{"formula": "Pd diffusion in fcc Au (bulk)", "xc": "r2SCAN", "remark": "this method missed its lab check", "activation energy including any defect formation [eV]": 1.38}
{"formula": "heterogeneous reaction Ir(CH2CHCH2)3(gas) + 9 NH3(gas) → Ir(solid) + 9 HCN(gas) + 33/2 H2(gas)", "xc": "optB88-vdW//rev-vdW-DF2", "remark": "this method missed its lab check, putting depositions too far uphill", "electronic reaction energy [eV]": 17.18, "reaction free energy with each gas at 1 bar (200 °C) [eV]": 3.69, "reaction free energy with each gas at 1 bar (300 °C) [eV]": 1.65, "reaction free energy with each gas at 1 bar (400 °C) [eV]": -0.44}
{"formula": "yttrium-substituted ZrO2 in the ferroelectric o-phase (Pca21) with a cation doping level of 6.25%, a compensating vacancy concentration of 1.56% of O sites and sequential dopant filling of adjacent (001) cation layers", "case": "Zr30Y2O63 periodic cell, no epitaxial constraint, relaxed lattice", "xc": "r²SCAN+rVV10", "effective coordination number of Y": 6.6, "mean bond length of Y [Å]": 2.273, "effective coordination number of Zr": 6.6, "mean bond length of Zr [Å]": 2.144, "effective coordination number of O": 3.4, "mean bond length of O [Å]": 2.149}
{"formula": "gas-phase dissociative electron attachment e⁻ + c-C4H3F5 → C4H2F5 (SMILES FC1[CH]C(F)(F)C1(F)F) + H⁻", "case": "parent molecule: 1,1,2,2,3-pentafluorocyclobutane", "xc": "B2GP-PLYP-D3(BJ)//ωB97X-D3(BJ)", "remark": "not checked against measurements", "thermochemical threshold energy at 0 K [eV]": 3.81}
{"formula": "(101) face of alpha-cristobalite SiO2 carrying 4.9 hydroxyls per square nanometre as single silanols", "case": "Sn atom (in C9H27N3Sn; bonded to 3 N and C, and to O of the surface) of reacted Sn(iPr)(NMe2)3 (turned into C9H27N3Sn (with H2 from the slab, on O)), adsorbate coverage of 0.61 per nm²", "xc": "r²SCAN+rVV10", "remark": "other products may be lower", "shortest bond length Sn-N [Å]": 2.08, "longest bond length Sn-N [Å]": 2.30, "bond length Sn-C [Å]": 2.18, "bond length Sn-O (to the surface) [Å]": 2.05, "height above the adsorbate-free surface's top heavy atom [Å]": 2.0}
{"formula": "acid hydrolysis reaction of Si(OH)3-OGa(OH)2(H2O) with H3O⁺ (aqueous Si–O cleavage, Ga silicate cluster model)", "case": "3 extra explicit H2O, [etchant] = 1 M, associative pathway", "xc": "ωB97M-V/SMD//B3LYP-D4", "remark": "this method missed its lab check; includes the metal's uptake of water; the metal may hold too few waters; forms with a further bridge, which can be much lower, were left out", "electronic energy of the reactant complex relative to the separated reactants [kJ/mol]": -102.4, "electronic energy of the first transition state relative to the separated reactants (Si-O forms) [kJ/mol]": -33.4, "electronic energy of the first intermediate relative to the separated reactants (adduct) [kJ/mol]": -36.2, "electronic energy of the second transition state relative to the separated reactants (H transfer) [kJ/mol]": -35.2, "electronic energy of the second intermediate relative to the separated reactants (adduct) [kJ/mol]": -58.3, "electronic energy of the third transition state relative to the separated reactants (Si-O breaks) [kJ/mol]": -51.2}
{"formula": "slab model of the orthorhombic Pbcn HfO2 (100) surface (free-standing, 6 cation layers)", "case": "indexing cell 4.9 Å × 5.7 Å × 5.2 Å, O-to-NH substitution density of 1 per 30 Å² per side", "xc": "r²SCAN+rVV10", "remark": "not checked against measurements; sensitive to the arrangement of H; the k-mesh can miss a band edge", "ionisation energy (mean of both faces) [eV]": 6.21, "electron affinity (mean of both faces) [eV]": 2.00, "calculated band gap (counting any surface states) [eV]": 4.21}
{"formula": "amorphous TiO2 film surface with an areal OH density of 4.1/nm²", "case": "reaction O-H* + Hf(MeCp)2Me(OMe) → O-Hf(MeCp)2(OMe)* + CH4 (Hf(MeCp)2Me(OMe) = methoxo(methyl)bis(methylcyclopentadienyl)hafnium), slab cell with a surface area of 1.46 nm²", "xc": "optB88-vdW//r²SCAN+rVV10", "remark": "not checked against measurements; one patch of a glass that a learned potential made", "reaction energy (from the separated reactants to the adsorbed products) [eV]": -3.36, "reaction energy (from the separated reactants to the separated products) [eV]": -2.99, "desorption energy of the gaseous product [eV]": 0.38}
{"formula": "orthorhombic Pd2In", "sg": "Pnma, #62", "case": "r2SCAN-optimized geometry with lattice parameters b < a < c", "xc": "r²SCAN + SOC", "ballistic conductance per area (across the (111) plane) [×10¹⁵ S/m²]": 0.585}
{"formula": "Si(001)-(2×1):H", "case": "reaction SiH4(g) + H* → SiH3* + H2(g) (exchange with a surface group; the two bonds swap partners) at a surface Ge atom next to Si, lateral cell area of 2.36 nm²", "xc": "ωB97M-V//r²SCAN+rVV10 with a CCSD(T) cluster correction", "remark": "not checked against measurements", "activation barrier (from the adsorbed state) [eV]": 2.74, "transition-state energy (relative to the separated reactants) [eV]": 2.48, "reverse barrier (from the adsorbed products) [eV]": 2.81, "overall barrier (largest rise from any state to a later one, desorption included) [eV]": 2.74}
{"formula": "gas-phase dissociative electron attachment e⁻ + ZnH(OiPr) → Zn(OiPr)⁻ + H", "xc": "B2GP-PLYP-D3(BJ)//ωB97X-D3(BJ)", "remark": "not checked against measurements", "thermochemical threshold energy at 0 K [eV]": 1.68}
{"formula": "reaction tmm* → CH2C(CH)CH2* + H* on Mo(111)", "case": "tmm: trimethylenemethane", "xc": "RPBE//rev-vdW-DF2", "activation barrier from the adsorbed reactant [eV]": 1.02}